Simulation summary

Crystal, Space group, Case, Functional, Remark, A_iso(²⁵Mg) [MHz], Anisotropic ²⁵Mg hyperfine coupling constant b (A∥ = a + 2b) [MHz]
MgO, Fm-3m, "Al on Mg's site next to a vacancy of Mg, charge 0, spin 1/2, about Cs symmetry, nucleus: Mg with 6 O at 2.04 to 2.14 Å, 2.14 Å from the atom with the most spin, mean of 2 alike", PBEsol on HSE06 geometries, "HSE06, which gave the structure, may spread the hole too far; its structure isn't quite that of the measured centre; the isotropic part lacks core polarization", 1.67, -0.12